Simulation summary

DFT (r2SCAN) gives SrPdCuAs2 [I-4m2] an energy of formation of -0.72 eV per atom.

DFT (r2SCAN) predicts that hexagonal Mo<sub>2</sub>CH [P6<sub>3</sub>/mmc, No. 194] has an energy of formation of -0.08 eV per atom.

r2SCAN+rVV10 predicts that trigonal SrSnS<sub>2</sub> [P3<sub>1</sub>, No. 144] has an energy of formation of -1.45 eV per atom.

hybrid DFT (HSE06) gives monoclinic BaSrBiTaO<sub>6</sub> [P2<sub>1</sub>, No. 4] an energy of formation of -2.58 eV per atom.